Simulation summary

Ni2 Y1 Zr1 (P2₁/m), He in an interstitial position (Heᵢ)
functional: r2SCAN
binding energy for single-He insertion: -1.72 eV
ΔV_rel(He_i): 4.9 Å3
net spin moment change of the simulation cell after inserting one helium atom: 0.00 μB

Ge3 Nb2 Ti3 (I4/m), He in an interstitial position (Heᵢ)
functional: r2SCAN
binding energy for single-He insertion: -3.13 eV
ΔV_rel(He_i): 7.0 Å3
net spin moment change of the simulation cell after inserting one helium atom: 0.00 μB

C7 Nb2 Zr6 (Fm3̄m), He in an interstitial position (Heᵢ)
functional: r2SCAN
binding energy for single-He insertion: -2.82 eV
ΔV_rel(He_i): 3.3 Å3
net spin moment change of the simulation cell after inserting one helium atom: 0.00 μB

YZrTi2Si2 (P4/nmm), interstitial He
functional: r2SCAN
binding energy for single-He insertion: -1.26 eV
ΔV_rel(He_i): 4.6 Å3